Calculated properties

Calculations on O on As's site next to Si on Ga's site in zinc-blende GaAs in F-43m (charge +1, spin 1/2, about C1 symmetry, nucleus: As with 4 Ga at 2.44 to 2.45 Å, 2.45 Å from the atom with the most spin) with HSE06 hybrid DFT (remark: this charge is never the stable one) yield a ⁷⁵As NQCC of 18.4 MHz, an asymmetry of the EFG tensor of 0.74, a spin-up minus spin-down electron count in the atom's Voronoi cell of 0.068 electrons, an atomic s spin population ρ_s (PAW sphere) of 0.004 electrons, a p contribution to the site's PAW-sphere spin magnetisation of 0.028 electrons and an integrated d spin density inside the atomic PAW sphere of 0.002 electrons.